First-principles data

Compound & Space group & Theory & Highest magnetic moment on any atom [μB] & Saturation magnetic polarisation J$_{s}$ [T] & abs(P(E$_{F}$)) [%] & Energy of the lowest non-ferromagnetic order relative to the ferromagnetic state [meV per magnetic atom] \\
\hline
GdCBr & C2/m & r2SCAN+rVV10 & 6.91 & 0.00 & 0.0 & -10 \\